Q: What does r²SCAN+rVV10 give for a gain peak (mostly the O-H stretch of hydrogen-bonded OH bonded to Si; the 3rd highest in wavenumber of 3 such) in the infrared difference spectrum (after less before, reacting groups only, field normal to the surface, 20 cm-1 line width) of the step O-H* + Si(nPr)(OMe)3 → O-Si(OMe)3* + C3H8 on α-cristobalite SiO2(101) surface with 4.9 single silanol groups per nm² (1.6 nm² supercell) (remark: such values missed their lab check in r2SCAN+rVV10; the product may have lower forms)?
A: The harmonic wavenumber is 3337 cm-1.

Task: estimate the rev-vdW-DF2 result for Fe3(CO)9S2 in the solid state (molecular solid, P-1, 2 f.u. per primitive cell) (remark: this method missed its lab check on differences between like compounds; probably too high, as the crystal has no thermal expansion or disorder; a very soft mode may overstate the entropy and pressure).
Answer: sublimation entropy at 298 K and 1 bar 261 J/(mol K)

Task: estimate the r²SCAN+rVV10 result for the band of the Mo-O stretch of O bonded to Mo and two Ru (one mode per cell) at the reacting site after the step MoO2Cl2 → MoO2Cl* + Cl* on O/Ru(0001) at θ = 1/4 ML, hcp hollow sites, (2×2) (1.0 nm² supercell) (remark: not checked against measurements; the product may have lower forms).
Answer: infrared intensity (per cell, field normal to the surface) 2.6 km/mol

Task: estimate the r²SCAN-D4//ωB97X-D3(BJ) result for gas-phase protolytic ligand exchange between Ti(CH3)Cl3 and CH3CH(CH3)OH forming Ti(CH3CH(CH3)O)(CH3)Cl2 and HCl (remark: the same calculation in ωB97M-V missed its lab check on transition metals' reaction enthalpies).
Answer: reaction enthalpy at 298 K -12.8 kJ/mol

Task: estimate the r²SCAN+rVV10 result for the band of the antisymmetric deformation of CH3 bonded to N (8 modes per cell) at the reacting site before the step N-Hf(NH2)(NMe2)2* + NH3 → N-Hf(NH2)2(NMe2)* + HNMe2 (earlier: Hf(NMe2)4 binds at N-H and loses NMe2 as HNMe2, then NH3 replaces the grafted group's NMe2 with NH2, releasing HNMe2) on (0001) face of beta-Si3N4 carrying 6.0 NH2 sites and 6.0 NH sites per nm² (1.5 nm² supercell) (remark: not checked against measurements).
Answer: infrared intensity (per cell, field normal to the surface) 9.2 km/mol

Task: estimate the DFT-PBEsol result for a 3-atom Bi cluster on bare GaN(10-10) (lowest form found, unreacted with the surface) (remark: the same calculation in r2SCAN+rVV10 missed its lab check).
Answer: binding energy per atom against isolated adatoms (positive if bound) 0.74 eV, energy to detach one atom as an isolated adatom 0.61 eV and binding energy per atom against free atoms (positive if bound) 2.94 eV

Task: estimate the HSE06+D3(BJ) result for an S-vacancy–2H complex near the interface of an amorphous HfO2 overlayer on monolayer WS2 (within 1L WS2, 1.5 Å away from interface no. 1) (remark: one site in one model).
Answer: net spin moment (charge state -2) 0.00 μB

Q: What does hybrid DFT (HSE06) give for an O vacancy with added NH near the interface of amorphous SiO2 on amorphous InGaZnO4 (3.3 Å into the amorphous InGaZnO4 from interface 1) (remark: one site in one model; the passivant doesn't stay bonded at the defect; its depth differs with its charge; this method missed its lab check)?
A: The isotropic N-14 hyperfine coupling of the atom with the most spin (charge state +5) is 12.2 MHz.

Q: What does rev-vdW-DF2 give for an ordered monolayer of the aminosilane C10H17NSi (O-H* + R-SiMe2(NMe2) → O-SiMe2R* + HNMe2, R = phenyl) on 4H-SiC(0001), with one OH on each top Si atom (3.05 molecules per nm², 2 per cell) (remark: on the hexagonally stacked one of this polytype's two terraces)?
A: The mean number of bonds to the surface is 1 per molecule and the mean bond length from the molecule's Si to the surface's O is 1.69 Å.

Q: What does r²SCAN on r²SCAN+rVV10 geometries give for N-doped γ-InSe (space group R3m), 6.25% N on the Se sublattice, 1.1×10²¹ cm⁻³ (bulk layered host, neutral dopant superlattice, site next to 3 In on the +z side of its layer, pristine r2SCAN+rVV10 lattice constants, dopant site symmetry 3m, without spin-orbit coupling) (remark: not checked against measurements; another form is close in energy, and other methods may prefer it; its carriers are neither clearly free nor bound)?
A: The magnetic moment per dopant is 0.99 μB, the magnetic moment on N is 0.44 μB and the magnetic moment on N's neighbors is -0.02 μB.

Q: What does optB88-vdW//rev-vdW-DF2 give for the reaction RhH(CO)4* → Rh(CO)4* + H* on Rh(111) precovered with 6.0 CO per nm² (1.01 nm² cell) (remark: this method puts whole depositions too far uphill; a ligand is bound by another atom than usual; an adsorbed state may be short-lived; it may split as it lands; the layer rearranges into a higher form than its reference, and a lower one may exist)?
A: The reaction energy (each species adsorbed separately) is -0.74 eV.

Q: What does ωB97M-V/SMD//B3LYP-D4 give for the oxidation of the Ge–Sn bond in the GeSn cluster model GeF3-SnH3 by HO2⁻ in water (3 additional explicit water molecules, 1 M etchant, stepwise oxidation, alternative to the lowest pathway found) (remark: this method missed its lab check; rough, as a constrained structure stands in for a saddle; probably too high, as this functional overestimates saddles with a long O-O bond)?
A: The Gibbs energy barrier at 25 °C (largest rise from the reactants or any minimum reached first) is 81.8 kJ/mol.

Task: estimate the HSE06 (relaxed in HSE06) + transition-state theory with r²SCAN prefactors result for interstitial H in amorphous InGaZnO4 of low density (5.53 g/cm³) (168-atom sample no. 4) (remark: a learned potential made the glass; the activation energy is too high, to judge by measurements; corrected for the glass's own relaxation).
Answer: log10 of the defect's diffusivity in cm²/s (charge +1, at 100 °C) -19.2

Task: estimate the r²SCAN ΔSCF on r²SCAN+rVV10 geometries result for a surface N atom (bonded to 5 Ti, and to B of the adsorbate; 0.1 Å below the adsorbate-free surface's top heavy atom) beside the adsorbed product of the step BH3 → BH2* + H* on bare (100) face of TiN (adsorption density 0.86 nm⁻²) (remark: its lab check passed, but had no case like this; the product may have lower forms).
Answer: core-level N 1s binding energy (from the Fermi level, calibrated to one measured line) 397.83 eV, core-level N 1s binding-energy shift (relative to the substrate's own line) 0.61 eV, initial-state part of the N 1s shift (relative to the substrate's own line) 0.33 eV and final-state (screening) part of the N 1s shift (relative to the substrate's own line) 0.28 eV

Task: estimate the PBE0-D3(BJ)//ωB97X-D3(BJ) result for the gas-phase ion-pair formation e⁻ + SbMe2(OiPr) → SbMe(OiPr)⁺ + CH3⁻ + e⁻ (remark: not checked against measurements).
Answer: thermochemical threshold energy at 0 K 9.55 eV

Task: estimate the RPBE on r²SCAN geometries result for interstitial P in amorphous Ru37Ta37N26 (inserted into the largest voids, then relaxed, average over sites) (remark: the same calculation in r2SCAN missed its lab check; a learned potential made the glass; single hops understate the barrier to diffusion).
Answer: barrier of the easiest single hop 1.24 eV and solution energy at the easiest hop's saddle (against bulk P) 1.08 eV

Task: estimate the LAK ΔSCF on r²SCAN geometries result for the O atom (of those within 4 Å) whose 1s level changes most at an O vacancy holding one H (charge -1; with two electrons trapped on metals) in amorphous Ga-Zn oxide (Ga:Zn = 1:1) (remark: not checked against measurements; a learned potential made the glass; without the cell's charged background, about 0.2 eV higher per unit of positive charge; some sites may ionize in a larger cell; some sites aren't minima in HSE06; some sites include a lasting rearrangement of the glass).
Answer: core-level O 1s binding-energy shift (relative to its element's mean in the defect-free film, mean over 27 sites) -0.38 eV, core-level O 1s binding-energy shift (relative to its element's mean in the defect-free film, lowest of 27 sites) -1.24 eV, core-level O 1s binding-energy shift (relative to its element's mean in the defect-free film, highest of 27 sites) 0.35 eV, core-level O 1s binding-energy shift (relative to its element's mean in the defect-free film, mean over the 11 sites where it's bonded to 2 Ga and 1 Zn) -0.29 eV, core-level O 1s binding-energy shift (relative to its element's mean in the defect-free film, mean over the 3 sites where it's bonded to 2 Ga and 2 Zn) -0.19 eV and core-level O 1s binding-energy shift (relative to its element's mean in the defect-free film, mean over the 3 sites where it's bonded to 3 Ga) -0.34 eV

Task: estimate the r²SCAN+rVV10 result for the etch step (*Si)2(*SiH)Si(NH2) + HCl(g) → (*Si)2(*SiH)SiCl + NH3(g) (HCl replacing NH2) on silicon (100)-(2×1) surface whose dimers each carry one NH2 and one H, with NH2 always on the same side of the row (1.18 nm² supercell) (remark: not checked against measurements; a proton is already shared or passed in the adsorbed state).
Answer: adsorption energy before reaction (negative if bound) -0.90 eV

Task: estimate the DFT-PBEsol result for randomly placed Ta atoms on Sc sites in Al3Sc in Pm-3m (12.0 per 100 lattice sites, or 48% of the Sc sites).
Answer: typical distance from Ta to the nearest Ta 4.01 Å, typical distance from Ta to the nearest Sc 3.99 Å, typical distance from Ta to the nearest Al 2.79 Å, typical distance from Sc to the nearest Sc 4.00 Å, typical distance from Sc to the nearest Al 2.84 Å and typical distance from Al to the nearest Al 2.81 Å

Q: What does DFT (r2SCAN) give for an O atom (bonded to 1 In and 2 Ga; 3.98 Å from the defect) at interstitial H (charge +1; as a hydroxyl; nearest metals In at 2.6 Å, Ga at 2.6 Å, In at 2.7 Å, In at 2.8 Å and In at 3.5 Å) in amorphous In-Ga oxide (In:Ga = 2:1) (remark: such values missed their lab check; a learned potential made the glass)?
A: The quadrupole coupling C_Q of ¹⁷O is 6.15 MHz and the field-gradient asymmetry η is 0.51.

Task: estimate the DFT-PBEsol result for the band of the bend of OH bonded to two Hf (the 2nd highest in wavenumber of 3 such; one mode per cell) at the reacting site before the step O-H* + O-HfCl3* → (O)2HfCl2* + HCl (earlier: HfCl4 binds at O-H and loses Cl as HCl) on hydroxylated monoclinic HfO2(-111) slab carrying 2.3 bridging and 2.3 terminal OH groups per square nanometer (1.3 nm² supercell) (remark: not checked against measurements).
Answer: infrared intensity (per cell, field normal to the surface) 12 km/mol

Task: estimate the HISS result for V_O defect in the interface region of a-HfO2 on a-Al2O3 (layer: amorphous Al2O3, distance from interface 1: 3.0 Å, bonded atoms: 3 Al) (remark: one site in one model; a metastable level in HSE06; the glass itself may hold the carrier; not converged with the cell's size; a lower structure may be missing; the same calculation in HSE06 missed its lab check).
Answer: transition level above valence band of amorphous HfO2 (+2/+1) 5.38 eV

Task: estimate the DD-PBE0 on HSE06 geometries result for a pair made of a substitutional P atom and a lattice vacancy in diamond-cubic Ge in Fd-3m (at the measured lattice, charge -2, spin 1/2, about Cs symmetry, nucleus: Ge with 4 Ge at 2.46 to 2.53 Å, 2.53 Å from the atom with the most spin, mean of 2 alike) (remark: probably depends on the cell's size; sensitive to the k-mesh).
Answer: net spin on the atom (in its Voronoi cell) 0.060 electrons

Q: What does r²SCAN+rVV10 give for the etch step HCl(g) → Cl (held as an anion, near the surface but with no covalent bond to it) + H (on 1 O) (HCl splitting its H-Cl bond, starting over Ta and O) on Ta2O5 (amorphous, OH surface density 4.7/nm²) (1.27 nm² supercell) (remark: not checked against measurements; no saddle was found; one patch of a glass that a learned potential made; the barrier from the intact adsorbed state is unknown; the surface is metastable, as it has a lower form)?
A: The activation barrier (from the start of the path) is 0.00 eV.